Simulation summary

Crystal, Symmetry, System, Functional, Lowest zone-center optical phonon frequency (negative if imaginary) [cm-1]
ZrAu2, "I4/mmm, No. 139", at the lattice parameters of NbAu2, r²SCAN, 83.18
YCd2SbO6, R3, +2.25% shear strain between [0001] and [11-20], PBEsol, 86.41
Mo4SiC2P, "P-6m2, No. 187", -, PBEsol, 83.48
chalcopyrite cadmium germanium arsenide, "I-42d, No. 122", uniaxial [110] strain of -1.5%, PBEsol, 40.79